First-principles data

Formula; Space group; Case; Theory; Remark; Energy of formation [eV]
Mo₂W₂GeSi₇; P4mm; neutral Ge vacancy (V_Ge), vs. pure elements, 48 atoms/cell; SOGGA; doubtful: it includes the strain energy of another functional's geometry; 2.6
MoZrS₂Te₂; P3m1; neutral S vacancy (V_S) (next to 3 Mo), vs. pure elements, 24 atoms/cell; r2SCAN+rVV10; -; 3.6
Bi₂Sb₂Se₃Te₃; C2/m; neutral Te-on-Bi antisite (Te_Bi), vs. pure elements, 30 atoms/cell; r2SCAN+rVV10; doubtful: it includes the strain energy of another functional's geometry; 1.7
Ti₂HfN₃; P1̄; neutral N vacancy (V_N) (site 2 of 4), vs. pure elements, 24 atoms/cell; MACE-MPA-0 (machine-learned potential); -; 2.8
aluminium thiophosphate; C2/m; neutral S vacancy (V_S) (3-fold site), vs. pure elements, 48 atoms/cell; SevenNet-l3i5+D3(BJ) (machine-learned potential); -; 1.4
Al₃CuAg; I4mm; neutral Cu-on-Ag antisite (Cu_Ag), vs. pure elements, 45 atoms/cell; DFT (LDA); doubtful: it includes the strain energy of another functional's geometry; 0.1
Sn₃Ge₃Si₄; Cm; neutral Ge self-interstitial (Geᵢ), vs. pure elements, 30 atoms/cell; OFR2; doubtful: it includes the strain energy of another functional's geometry; 3.1
CrMo₄; I4/m; neutral Mo-on-Cr antisite (Mo_Cr), Mo-rich case, periodic cell with 25 atoms; DFT (PBEsol); -; 0.1
Pd12Ag3Ge; P4/mmm; neutral Pd vacancy (site 1 of 5), 32-atom cell, from the pure elements; MACE-MPA-0 (machine-learned potential); -; 1.2
Mo₃WS₂Se₆; Pm; neutral Se-on-S antisite (Se_S) (next to 2 Mo and 1 W), vs. pure elements, 24 atoms/cell; DFT (r2SCAN); doubtful: it includes the strain energy of another functional's geometry; 0.4
Zn₂GeSiN₄; Pm; neutral N-on-Zn antisite (N_Zn) (4-fold site), vs. pure elements, 32 atoms/cell; optB88-vdW; doubtful: it includes the strain energy of another functional's geometry; 4.9
AlHg₂KS₄; I222; neutral K vacancy (V_K), vs. pure elements, 32 atoms/cell; DFT (r2SCAN); -; 4.5
PdMn₂Sc₃Ge₃; Amm2; neutral Ge-on-Pd antisite (Ge_Pd), vs. pure elements, 36 atoms/cell; DFT (r2SCAN); "not the ground state; doubtful"; 1.8
ZnSc₂Mg; P4mm; neutral Mg vacancy (V_Mg), vs. pure elements, 32 atoms/cell; mBEEF; doubtful: it includes the strain energy of another functional's geometry; 1.8
HfZrCN; P3m1; neutral Hf-on-Zr antisite (site 2 of 3), 36-atom cell, from the pure elements; r2SCAN+SOC; doubtful: it includes the strain energy of another functional's geometry; -0.1
SnLa₅Ge₂; Fmmm; neutral La vacancy (V_La) (14-fold site), vs. pure elements, 32 atoms/cell; SOGGA; doubtful: it includes the strain energy of another functional's geometry; 1.6
Ni₂YCaAs₂; P6₃/mmc; neutral Y-on-Ca antisite (Y_Ca), vs. pure elements, 36 atoms/cell; DFT (PBEsol); -; -0.7
Mn₃NbTi₂; P4/mmm; neutral Ti vacancy (V_Ti), vs. pure elements, 24 atoms/cell; r2SCAN+rVV10; doubtful; 3.7
In₂ZnIr; P6₃/mmc; neutral interstitial Ne (Neᵢ), vs. pure elements, 32 atoms/cell; hybrid DFT (HSE06); doubtful: it includes the strain energy of another functional's geometry; 2.7
AlNiPdHf; P6₃mc; neutral Pd-on-Hf antisite (Pd_Hf), vs. pure elements, 32 atoms/cell; SOGGA; doubtful: it includes the strain energy of another functional's geometry; 2.0
Al₂In₄P₅Sb; P1; neutral Sb self-interstitial (Sbᵢ), vs. pure elements, 48 atoms/cell; DFT (PBEsol); doubtful; 3.6
Y₆Ge₂Se₃S; P1̄; neutral Ge vacancy (V_Ge), vs. pure elements, 36 atoms/cell; DFT (PBEsol); -; 2.5
Cu₂RhMg; P4/mmm; neutral Mg vacancy (V_Mg), vs. pure elements, 32 atoms/cell; DFT (PBEsol); -; 2.8
InZn₃Au₄; P4/mmm; neutral Zn-on-Au antisite (Zn_Au), vs. pure elements, 32 atoms/cell; r2SCAN+SOC; doubtful: it includes the strain energy of another functional's geometry; 0.3
Cr3HfTi2N6; P3m1; neutral N vacancy (site 2 of 6), 48-atom cell, from the pure elements; r2SCAN+rVV10; doubtful: it includes the strain energy of another functional's geometry; 3.3
Mo₇Ta; P4/mmm; neutral Mo vacancy (V_Mo) (site 1 of 4), Ta-rich case, periodic cell with 32 atoms; BEEF-vdW; doubtful: it includes the strain energy of another functional's geometry; 3.7
AlGa₂In₄As₇; R3m; neutral In vacancy (V_In) (site 3 of 4), vs. pure elements, 56 atoms/cell; DFT (PBEsol); doubtful; 2.7
Ni₄PtFe₃; Pmmm; neutral Ni-on-Fe antisite (Ni_Fe) (site 3 of 3), vs. pure elements, 32 atoms/cell; DFT (r2SCAN); -; 0.0
PtSn₂TiSe₈; P1; neutral Sn vacancy (V_Sn) (site 2 of 2), vs. pure elements, 24 atoms/cell; PET-OMat-S (machine-learned potential); doubtful: it includes the strain energy of another functional's geometry; 1.8
AgBa₆N; R3̄; neutral Ag vacancy (V_Ag), vs. pure elements, 32 atoms/cell; DFT (PBEsol); -; 0.3
SnCd₂Si₂O₈; C2/m; neutral O self-interstitial (Oᵢ), vs. pure elements, 26 atoms/cell; hybrid DFT (HSE06); doubtful: it includes the strain energy of another functional's geometry; 1.4
Ti6Mo2SiC3; C2; neutral Si-on-C antisite (next to 1 Mo and 5 Ti), 24-atom cell, from the pure elements; PET-OMAD-S (machine-learned potential); -; 1.7